Simulation summary

## hydroxylated (101) face of α-cristobalite (SiO₂) bearing 4.9 Q³ silanols per nm², etch step (*CH2)Si(CH3)3 + HF(g) → *CH3 + SiF(CH3)3(g) (HF breaking the last Si-C back bond), lateral cell size: 1.63 nm²
transition-state theory on HSE06-D3(BJ)//r²SCAN+rVV10 with a CCSD(T) cluster correction results
remark: r2SCAN+rVV10 missed its lab check on barriers
log base 10 of the number of barrier crossings per second per open site from the gas at 25 °C and 1 Torr: -16.5
log base 10 of the number of barrier crossings per second per open site from the gas at 250 °C and 1 Torr: -8.6
log base 10 of the number of barrier crossings per second per open site from the gas at 600 °C and 1 Torr: -4.3
log₁₀ of the surface reaction rate constant k (s⁻¹) from the adsorbed state at 25 °C: -15.4
log₁₀ of the surface reaction rate constant k (s⁻¹) from the adsorbed state at 250 °C: -3.4
log₁₀ of the surface reaction rate constant k (s⁻¹) from the adsorbed state at 600 °C: 3.0